First-principles data

Q: What does WC give for a (10-11) film of Ni2AuIn4 (about 7 Å thick (on the ordered crystal's own axes), with Bi for the outermost In)?
A: The electron work function is 4.08 eV.

Q: What does HSE06 hybrid DFT give for P_{N} (site 1 of 4) in monoclinic Al2B5N7 (C2) (3.57% P)?
A: The a-axis lattice constant is 8.664 angstrom, the lattice parameter b is 3.867 angstrom, the c lattice constant is 6.059 angstrom, the average bond length at the dopant site (4 nearest neighbors) is 1.859 angstrom and the relative change in volume per atom is 2.647 %.

Q: What does GGA-PBEsol give for the (110) surface of CrFeSi (F-43m) (5.6 Å film) (remark: doubtful)?
A: The net magnetic moment μ is 0.48 μ_B/atom.

Task: estimate the GGA-PBEsol result for Ru2Ir2Co (R3m).
Answer: a-axis lattice constant 2.663 angstrom, c lattice constant 32.11 angstrom, D_calc 16.30 g/cm3, average nearest-neighbor distance 2.601 angstrom and minimum interatomic distance 2.543 angstrom

Q: What does HSE06 hybrid DFT give for F_{O} (6-fold site) in tetragonal Na4NpO5 (I4/m) (1 in 15) (remark: doubtful)?
A: The calculated max. energy gap near E_F is 1.009 eV.

Q: What does r2SCAN meta-GGA give for a neutral Hf vacancy in HfZrO4 (I41md) (24-atom cell, from the pure elements) (remark: doubtful: the cell isn't fully relaxed)?
A: The defect formation enthalpy ΔH_f is 17.02 eV.

Q: What does r2SCAN meta-GGA give for a (100)-oriented slab of Au3CuIn (about 8 Å thick (on the ordered crystal's own axes), with Ag for the outermost In)?
A: The calculated band-gap energy is 0.00 eV.

Task: estimate the r2SCAN meta-GGA result for tetragonal Ca4Ga2N(101) surface (I4_1/amd) (9.3 Å film).
Answer: DOS within ~0.2 eV of E_F 0.369 states/eV per atom

Q: What does PET-OMat-S (machine-learned potential) give for tetragonal Rb2HgGeSe4 (I-42m) (remark: without LO-TO splitting)?
A: The ω_max(Γ) is 254 cm-1.

Q: What does GGA-PBEsol give for monoclinic Ca5Pd2 (C2/c)?
A: The ΔE_f is -0.46 eV per atom.

Task: estimate the r2SCAN meta-GGA result for a neutral Hg vacancy (site 3 of 3) in Cd3Hg3S4Te2 (P3m1) (48-atom cell, from the pure elements).
Answer: defect formation enthalpy ΔH_f 0.97 eV

Q: What does r2SCAN meta-GGA give for trigonal Cd3STe2(11-20) surface (P3m1) (4.4 Å film)?
A: The calculated lowest direct band-gap energy E_dir is 2.437 eV.

Q: What does PBEsol+U+SOC give for PrCd2 (P6/mmm)?
A: The net magnetic moment μ is 0.93 μ_B/atom.

Task: estimate the r2SCAN meta-GGA result for Te_{Se}[0] (site 4 of 5) in monoclinic Zn6Se5Te (Cm) (36-atom cell).
Answer: mean radial shift ⟨Δr⟩ of the defect's first neighbours (negative if inward) 0.130 angstrom and maximum host-atom displacement Δr_max 0.133 angstrom

Task: estimate the r2SCAN meta-GGA result for triclinic Zn7Ga3 (P-1) (remark: without LO-TO splitting).
Answer: ω_max(Γ) 248 cm-1

Task: estimate the r2SCAN meta-GGA result for O_{N} (next to 2 In, 2 Sc and 2 Y) in monoclinic YSc4In3N8 (C2/m) (1 in 16).
Answer: a-axis lattice constant 21.42 angstrom, lattice parameter b 3.255 angstrom, c lattice constant 5.657 angstrom, average bond length at the dopant site (6 nearest neighbors) 2.373 angstrom and relative change in volume per atom -0.014 %

Task: estimate the PET-MAD-S 1.6 (machine-learned potential) result for tetragonal TlAlPo2(101) surface (I4/mcm) (10.7 Å film).
Answer: surface energy γ 0.35 J/m^2

Task: estimate the r2SCAN+D3(BJ)-ATM result for S substituting for Br (next to 2 Ca) in Rb2CaBr4 (C2/m) (1 in 20).
Answer: net μ_spin per cell 1 μ_B and highest spin moment of any atom 0.753 μ_B

Q: What does r2SCAN+D3(BJ) give for monoclinic Y2RhSn(100) surface (P2_1/m) (11.6 Å film)?
A: The surface energy γ is 1.29 J/m^2.

Task: estimate the GAM result for Y_{Sc} (13-fold site) in tetragonal Sc4HfRu (P4/mmm) (1 in 16) (remark: doubtful: it includes the strain energy of another functional's geometry).
Answer: ΔE_sub 0.48 eV

Task: estimate the r2SCAN meta-GGA result for monoclinic La4Ni3CO7 (C2) (middle pair).
Answer: closest separation of the C atom pair 3.416 angstrom

Q: What does r2SCAN meta-GGA give for Bi_{Si} (site 7 of 7) in triclinic Sn8Si7C (P1) (1 in 14)?
A: The DOS within ~0.4 eV of E_F is 0.163 states/eV per atom.

Task: estimate the r2SCAN+rVV10+SOC result for Br substituting for Te in CoTe (P4/nmm) (1 in 16).
Answer: DOS within ~0.4 eV of E_F 0.854 states/eV per atom

Task: estimate the HSE12s result for tetragonal Ru2CuAl3(100) surface (P4/nmm) (10.6 Å film).
Answer: calculated band-gap energy 0.00 eV